First-principles data

With HSE06, we obtain for PbCd2S3 in P1 (remark: doubtful: the cells may differ in a second way, such as a distortion that only some of them made, so their differences needn't come from the stated change) a theoretical band gap of 2.7 eV.
With r2SCAN+rVV10, we obtain for Ru5Rh in C2/m (+2.4% biaxial strain in the (001) plane, other dimensions held) a DOS within ~0.2 eV of EF of 1.097 states/eV per atom.
With SevenNet-l3i5 (machine-learned potential), we obtain for Sr2TiRuO6 in P4/mmm (uniaxial strain ∥ [100]: +1.5%) a V/N of 12 A^3/atom.
Calculations on a sheet of BaSn3O4 (on the lattice of PbSn3O4) with WC yield a theoretical minimum direct band gap of 1.932 eV.
Calculations on Cd4Zn2SSe5 in P3m1 with MACE-MPA-0 (machine-learned potential) yield a VRH shear modulus G of 16.42 GPa, a Young's modulus (Voigt–Reuss–Hill average) of 44.03 GPa, an elastic stiffness c11 of 67.19 GPa, an elastic stiffness c12 of 36.95 GPa, an elastic stiffness c13 of 29.75 GPa and an elastic stiffness c33 of 88.54 GPa.
Calculations on GeSn4 in R-3m with PBEsol yield a DOS within ~0.2 eV of EF of 0.078 states/eV per atom.
Calculations on Sr3Ca3Au2ZnHg in Amm2 with LDA yield a theoretical band gap of 0.0 eV.
Calculations on Sr2NbTiO6 in P4/mmm with r2SCAN yield a formation energy from the elements of -3.3 eV atom⁻¹.
With PBE, we obtain for SnSi3 in R-3m a volumetric mass density of 3.513 g/cm3, an avg. NN distance rNN of 2.430 angstrom, a lattice constant a of 4.070 angstrom, a unit cell dimension c of 40.12 angstrom and an average nearest-neighbor distance at the 4-coordinate Sn site of 2.567 angstrom.
Calculations on Pb2ZrTiO6 in R3m (uniaxial strain ∥ [0001]: -3%) with PET-MAD-S 1.6 (machine-learned potential) yield a V/N of 13 A^3/atom.
Calculations on Ag7Cd in Cmmm (-2% biaxial strain in the (010) plane) with PBEsol yield a DOS within ~0.2 eV of EF of 0.278 states/eV per atom and a mean in-plane normal stress in the tension-positive convention of -2.711 GPa.
With PBE, we obtain for a 2D form of IrMoSe4 a total magnetic moment per atom of 0.2 μ_B/atom.
Calculations on ordered Cd0.5Zn2.5As2 in P-42m with PBEsol yield a volumetric mass density of 5.880 g/cm3, an avg. NN distance rNN of 2.532 angstrom, a lattice constant a of 6.006 angstrom, a unit cell dimension c of 5.787 angstrom and an average nearest-neighbor distance at the 6-coordinate As site of 2.571 angstrom.
Calculations on ordered W0.5Mo0.5 in Cmmm ((010) in-plane biaxial strain of -2%) with PBE yield a DOS within ~0.2 eV of EF of 0.532 states/eV per atom, an average band velocity magnitude at EF of 7.509 10⁵ m/s, a strain-induced change in total energy of 20.03 meV per atom and a mean in-plane normal stress in the tension-positive convention of -10.52 GPa.
Calculations on ordered Cd0.25Zn0.75Se in P3m1 with r2SCAN yield a V/N of 24 A^3/atom.
Calculations on InScAl2N4 in P3m1 (at 9 GPa) with PBE yield a lowest zone-center optical phonon frequency (negative if imaginary) of 77.49 1/cm and a mean high-frequency relative permittivity of 5.746.
With LDA+U, we obtain for HfZrTi2Se8 in Pmm2 (under +5.4% shear between [100] and [010]) (remark: doubtful: the gap is so narrow that the bands may be crossed or inverted) a theoretical band gap of 0.1 eV.
With PBEsol, we obtain for ordered Ga0.25Al0.75N in P3m1 ((0001) in-plane biaxial strain of +3%) a V/N of 11 A^3/atom.
Calculations on CuAl in Fd-3m with LDA (remark: without LO-TO splitting) yield a highest optical phonon frequency at Γ of 342 1/cm.
Calculations on TiPdSi2 in Pmmm with PET-OMat-S (machine-learned potential) yield a VRH shear modulus G of 19.97 GPa, a Young's modulus (Voigt–Reuss–Hill average) of 57.26 GPa, a Poisson's ratio νH in the Hill approximation of 0.433, an aggregate compressional wave velocity VP of 5.265 km/s, a transverse wave speed cT in a polycrystalline solid of 1.806 km/s and a Debye temperature ΘD from the average sound velocity of 252.1 K.
With r2SCAN, we obtain for BSb in F-43m a volumetric mass density of 6.091 g/cm3, an avg. NN distance rNN of 2.273 angstrom, a lattice constant a of 5.248 angstrom and an average nearest-neighbor distance at the 4-coordinate Sb site of 2.273 angstrom.
Calculations on Si8C7Ge in Pm (uniaxial strain ∥ [001]: +2.25%) with PET-OMat-S (machine-learned potential) yield a strain-induced change in total energy of 5.588 meV per atom and a uniaxial stress (+ tensile, − compressive) of 6.782 GPa.
Calculations on ordered MgTe0.5Se0.5 in P-6m2 with PBEsol (remark: without LO-TO splitting) yield a highest optical phonon frequency at Γ of 338 1/cm.
With revTPSS, we obtain for AlB2N3 in Cmcm a theoretical minimum direct band gap of 2.663 eV.